r2SCAN+rVV10 gives CO adsorbed on bare β-Mo2N(001) (coverage 0.69 per nm², intact) (remark: the surface is metastable, as it has a lower form) a d_min(O_ads-Mo_surf) of 2.32 Å, a d_min(C_ads-Mo_surf) of 2.14 Å and a largest adsorption-induced change in C-O bond length of 0.147 Å.